Simulation summary

At the r2SCAN+rVV10 with HSE06 band edges level, the WO₃(010)–Co(0001) interface shows an electron barrier of -0.0131 eV.

According to r2SCAN+rVV10, Ti₂N(110) on a TiC(100) substrate has a work of separation of 3.66 J/m², a shortest distance across of 2.00 Å and a contact potential of -1.27 eV.

According to r2SCAN+rVV10, PbBi2Te4 on PtTeS has a binding energy of 15.9 meV/Å², a spacing of 3.23 Å and an interface dipole of -0.447 eV.

At the r2SCAN level, amorphous La₀.₇Ta₀.₃O₁.₈ on a 4H-SiC substrate (remark: a learned potential made the glass) shows an insulator density of 6.67 g/cm³ and an insulator's optical permittivity of 4.05.